First-principles data

A surface Al atom (bonded to 3 N, and to F of the adsorbate; 0.1 Å above the adsorbate-free surface's top heavy atom; one of 2 alike) beside intact adsorbed BF3 on bare AlN(10-10) (coverage 1.08 per nm²) was studied in r2SCAN+rVV10 (remark: at best metastable, as a reacted form is lower; a bond of the surface opens), where its shortest Al-N bond distance equals 1.76 Å, its longest Al-N bond distance equals 1.90 Å and its surface–adsorbate Al–F bond length equals 1.86 Å.